First-principles data

## SiFI₂ adsorbate on a Ni/Si-terminated NiSi(010) slab (bulk axes b < a < c)
rev-vdW-DF2 results
shortest bond from adsorbate Si to surface Ni: 2.17 Å
shortest bond from adsorbate I to surface Si: 2.71 Å
F-Si bond length within the adsorbate: 1.61 Å
longest Si-I bond length within the adsorbate: 2.80 Å